Computed values

Calculations on amorphous Si75P25 oxide with r²SCAN+rVV10 (remark: a learned potential made the glass) yield a density of 2.26 g/cm³.